crystal  space group  case  theory  remark  result
Y₂CuGeBi (10-13) surface  P6₃/mmc  -  DFT-r2SCAN  -  surface energy 1.13 J/m2
orthorhombic inverse perovskite Ca₃SiO  Pnma  Nᵢ center  the study of a defect (r2SCAN, against HSE06's band edges)  -  defect's formation energy in mid-gap, under the growth that favours it 1.12 eV; interstitial's formation energy in mid-gap, from its element -1.13 eV
sodalite-type Ca₄Al₆O₁₃  -  -  DFT-r2SCAN  no self-trapped carrier was found  electron self-trapping energy 0.00 eV
NaPrSe₂  R-3m  Clᵢ center  r2SCAN+rVV10  4f moments left out  binding energy of one added Cl atom -0.76 eV; volume that one added Cl atom takes up 40.9 Å³; change of the cell's net moment with one Cl atom added 1 μB
CaGeO₃  Cmcm  -  DFT-HSE06  -  calculated band gap 4.53 eV
La₂Mn₂Si₂C  C2/m  -  DFT-r2SCAN  -  net moment 0.00 μB/atom
wurtz-stannite Cu₂MgSiS₄  -  gap: HSE06, wavelength: 589, thickness: 500  r2SCAN with independent particles and HSE06's gap, at long wavelengths  -  long-wave refractive index by independent particles 2.39; long-wave birefringence by independent particles 0.057
SrPd₂Ga₂  P4/nmm  neutral V(Sr) center  DFT-r2SCAN  -  change of the net moment by a vacancy 0.00 μB
Ba16CrGe16Si15  R3  -  DFT-r2SCAN  -  bulk modulus 51 GPa
SrTi₂O₅  Cmcm  -  DFT-HSE06  -  calculated least direct gap 3.94 eV; calculated band gap with spin-orbit coupling 3.92 eV
Gd₂SnI₂  P-3m1  -  DFT-HSE06  -  calculated least direct gap 0.71 eV
W₄Cr₅  I4/mmm  -  DFT (LDA)  -  bulk modulus 309 GPa